DFT results

* Pb3Sn2S5 (C2/m): r²SCAN a 13.87 Å, lattice parameter b 4.180 Å, lattice parameter c 10.24 Å, density 6.551 g/cm³, nearest-neighbor distance averaged over all atoms 2.923 Å, lattice parameter β (conventional cell) 119.5 degrees
* ZrSnSe₄ (No. 12), two-dimensional structure, 2 layers: vdW-DF-cx work function 6.0 eV
* SnGe (No. 186), neutral Sn-on-Ge antisite, 36-atom cell: PBE density of states N(E) averaged over approximately EF ± 0.4 eV 0.091 states/eV per atom
* Mg₂PCl(11-20) (No. 187), 11.2 Å film: LDA (remark: doubtful: it includes the strain energy of another functional's geometry) surface energy 0.4 J/m^2
* Zn₄S₂SeTe (No. 25), under -3% of biaxial strain in the (010) plane ({100} on the underlying tetragonal axes): PBEsol a 3.861 Å, lattice parameter b 4.079 Å, lattice parameter c 10.79 Å
* WMo₂Si₆, film, in (001) orientation,, about 10 Å thick ({100} on the underlying tetragonal axes), with Nb for the outermost Mo: PBE work function 4.7 eV
* Ge2BiSbTe5 (Cm): PBEsol E_f -0.1 eV atom⁻¹
* HfZr₃N₄ (No. 44), neutral Hf monovacancy, 32-atom cell, from the pure elements: r2SCAN+SOC (remark: doubtful: it includes the strain energy of another functional's geometry) E_f 4.2 eV